* amorphous HfO₂ bearing 6.7 fluorine atoms per square nanometer, Ta atom (bonded to 5 Cl, and to F of the surface) of intact adsorbed TaCl5, surface concentration Γ = 0.84 nm⁻²: r²SCAN+rVV10 (remark: one small patch, and a learned potential made the glass; the surface is metastable, as it has a lower form) min. Ta-Cl bond distance 2.25 Å, longest Ta-Cl bond distance 2.45 Å, adsorbate–surface Ta–F bond length 2.04 Å, vertical distance above the highest heavy atom of the adsorbate-free surface 0.0 Å